Computed values

Compound  Space group  Case  Theory  Remark  Result
WTa2  #2  -  r2SCAN  -  density of states within about 0.2 eV of the Fermi level 0.916 states/eV per atom
InBNP  #26  -  PET-OMAD-S (machine-learned potential)  -  volume 13.6 Å³/atom
LuZr3In2  #164  -  r2SCAN  -  volume 23.2 Å³/atom
Ag2CuSiTe4  I-42m  +3% uniaxial strain along [001]  PBEsol  -  lowest optical phonon at the zone centre (negative if imaginary) 47.33 cm⁻¹
α-tungsten diphosphide  -  +3% strain along the [100] axis, no transverse cell relaxation  PBEsol  -  density of states within about 0.2 eV of the Fermi level 0.308 states/eV per atom; energy relative to the unstrained cell 17.40 meV/atom; uniaxial stress, positive in tension 12.24 GPa
indium antimony telluride  #71  2 GPa  rev-vdW-DF2  without LO-TO splitting  top optical phonon 132 cm-1
Cd2HgSe2Te  Cm  -  r2SCAN  -  volume 31.1 Å³/atom
Na2LaO6I  R-3  +2% biaxial strain in the (11-20) plane  r2SCAN  -  energy relative to the unstrained cell 5.768 meV/atom; mean in-plane stress, positive in tension 3.215 GPa
Zr5Mo  #12  -  r2SCAN  -  shortest distance from Zr to its first shell of neighbours 2.789 Å; longest distance from Zr to its first shell of neighbours 3.683 Å
rock-salt zinc(II) oxide  -  -1.5% strain along the [111] axis, no transverse cell relaxation  PET-OMat-S (machine-learned potential)  -  energy relative to the unstrained cell 1.946 meV/atom; uniaxial stress, positive in tension -4.062 GPa
InAl3PSb3  #160  -  PET-MAD-S 1.6 (machine-learned potential)  -  energy of formation -0.30 eV/atom
Nb3W3AlSn  R3  -  PET-OMAD-S (machine-learned potential)  -  lowest optical phonon at the zone centre (negative if imaginary) 88.23 cm⁻¹